Calculated properties

We ran MACE-MPA-0 (machine-learned potential) on Co₂AgPd (P2/m, No. 10) and found that its energy of mixing ΔE_mix (reference states: CoAg and CoPd, both in space group R3̄m) is 19.18 meV per atom.